CuAlSeS in I212121
functional: MPB, on r²SCAN with the gap of HSE06
minimum center-to-center spacing of two waveguides at a wavelength of 1310 nm: 1449 nm

Sr3CaGe8 in R32, (01-12) surface
functional: r²SCAN
remark: perhaps lowered by a distortion
γ_surf: 0.6 J/m2

P2 S6 Sr2 in P2_1/c, (011) surface plane
functional: r²SCAN
γ_surf: 0.3 J/m2

Nd1 Ni1 Si2 in Cmcm
functional: r²SCAN
rigidity modulus: 74 GPa
Young's modulus: 185 GPa

NbMoC in Fdd2
functional: r²SCAN+rVV10, from the optical spectrum
plasma frequency ωp of the free electrons: 4.14 eV

Ba1 Sn2 in P-3m1
functional: rev-vdW-DF2
net spin moment: 0.0 μB per atom

B1 C1 Li1 in P6_3/mmc
functional: r²SCAN
crystallographic density Dx: 2.16 g/cc
energy above the lowest-energy combination of other phases: -87 meV atom⁻¹

Cu2 S3 Si1 Te1 Zn1 in Cm
functional: r²SCAN+rVV10
B0: 80 GPa

Gd1 Pd1 in Cmcm
functional: r²SCAN
remark: the magnetic order is undecided
maximum magnetic moment on an individual atom: 7.13 μB
magnetisation μ0M: 1.89 T
absolute spin polarisation at the Fermi level: 2 %
energy of the lowest non-ferromagnetic order relative to the ferromagnetic state: 2 meV per magnetic atom
observed: saturation magnetisation = 2.02 T (CrB type, polycrystal, 3.95 K, vibrating sample magnetometer)

Ga2 Si1 Te1 in I-42d
functional: HSE
mean atomic volume: 26 Å³ per atom

schafarzikite-type ZnSb2O4, (110) surface plane
functional: r²SCAN
γ_surf: 0.3 J/m2

Cu1 Gd3 O6 in P-1, temperature: 300
functional: Boltzmann equation in r²SCAN+U
r2SCAN+U BTE mode-averaged phonon linewidth normalized by frequency at 300 K: 2.70 %
relative contribution of phonon coherences to the lattice thermal conductivity at 300 K (BTE, r2SCAN+U): 13.04 %

BiZnO3 in R3
functional: Boltzmann equation in r²SCAN
off-diagonal fraction κOD/κL at 300 K (BTE, r2SCAN): 28.00 %
ratio of maximum to minimum directional lattice thermal conductivity at 300 K from the Boltzmann transport equation with the r2SCAN functional: 1.08
minimum over directions of the lattice thermal conductivity κl at 300 K from r2SCAN Boltzmann transport: 1.90 W/mK
r2SCAN BTE mode-averaged phonon linewidth normalized by frequency at 300 K: 6.90 %
mean phonon thermal conductivity at 300 K calculated with the r2SCAN functional: 1.99 W/mK

PdF2-type MgF2, (311) surface plane
functional: r²SCAN
γ_surf: 0.9 J/m2

Ag2V2O7 in P-1
functional: r²SCAN+U
crystallographic density Dx: 4.62 g/cc
energy above the lowest-energy combination of other phases: 43 meV atom⁻¹

Ga1 O6 Te1 Y1 in P-31c
functional: r²SCAN
B0: 161 GPa

Ge2 Pd8 Si1 in C2/m, (40-1) surface plane
functional: r²SCAN
γ_surf: 1.4 J/m2

C3 Cr2 Ta2 in C2/m
functional: r²SCAN
B0: 222 GPa

Ge3 Li1 Sr2 in Fmmm
functional: r²SCAN+rVV10
mean atomic volume: 25 Å³ per atom

Hf1 O4 Ti1 in P-1
functional: r²SCAN
largest principal value of the r2SCAN BTE lattice thermal conductivity tensor at 300 K: 6.25 W/mK

Cr4 O9 Ti2 in Cc
functional: r²SCAN+U
net spin moment: 0.0 μB per atom

Al6 Fe5 Mn1 in C2/m, j: 1.1, double counting: fixed, bands: r2scan, kelvin: 600
functional: r²SCAN+DMFT at 600 K with J = 1.1 eV and a fixed double counting, paramagnetic, with an assumed rate for phonons
ρ (paramagnetic, DMFT, T = 600 K): 70 uOhm cm
paramagnetic DMFT Seebeck coefficient at 600 K: 6 μV K⁻¹

Hg1 N1 O2 in P2_1/c
functional: r²SCAN+D4
formation energy per atom: -0.2 eV/atom

Cu1 Ga1 Mg2 Se4 in I-42m
functional: r²SCAN
high-frequency dielectric constant ε∞ (r2SCAN): 6.13